Calculated properties

amorphous InGaZnO4 of low density (5.24 g/cm³), O atom (bonded to 2 Ga and 1 Zn; 2.85 Å from the defect) at an O vacancy holding two H (charge 0; as two H on metals; the missing O was bonded to 2 In and 2 Zn; nearest metals In at 1.9 Å, In at 2.2 Å, Zn at 2.3 Å, Zn at 2.3 Å and Ga at 3.4 Å); r2SCAN meta-GGA (remark: not checked against measurements; a learned potential made the glass; with the core hole its sign may differ); O 1s BE shift (initial state only) vs. mean O BE of the defect-free film: -0.36 eV; initial-state contribution to the O 1s binding energy shift, referenced to the same atom with no defect present: 0.25 eV